Computed values

Calculations on Mn₄N₃ in I4/mmm with SevenNet-l3i5 (machine-learned potential) yield a lowest ω_opt(Γ) (< 0 if imaginary) of 77.50 1/cm. With SevenNet-l3i5 (machine-learned potential), we obtain for SrSi₄O₉ in P6̄c2 a lowest ω_opt(Γ) (< 0 if imaginary) of 71.78 1/cm. With DFT (r2SCAN), we obtain for Hf₃ZrO₈ in Amm2 a lowest ω_opt(Γ) (< 0 if imaginary) of 66.71 1/cm, an average electronic part of the relative permittivity of 4.816 and an isotropically averaged refractive index n(λ → ∞) of 2.195. With PET-OMat-S (machine-learned potential), we obtain for InAl₂AsSb₂ in Cm a lowest ω_opt(Γ) (< 0 if imaginary) of 51.17 1/cm.